DFT results

adsorbed CH₃C(O)NCH₂ on Ru(10-15) by RPBE//rev-vdW-DF2 (remark: the same calculation in rev-vdW-DF2 missed its lab check on binding energies) => ΔG_ads (harmonic approximation, 200 °C, 10 Pa) -0.70 eV, ΔG_ads (harmonic approximation, 300 °C, 10 Pa) -0.41 eV, ΔG_ads (harmonic approximation, 400 °C, 10 Pa) -0.13 eV
CH₃C(O)CHCCH₂ on the Al/Ir-terminated (110) surface of IrAl by optB88-vdW//rev-vdW-DF2 (remark: the same calculation in rev-vdW-DF2 missed its lab check on binding energies) => ΔG_ads (harmonic approximation, 200 °C, 10 Pa) -1.19 eV, ΔG_ads (harmonic approximation, 300 °C, 10 Pa) -0.88 eV, ΔG_ads (harmonic approximation, 400 °C, 10 Pa) -0.57 eV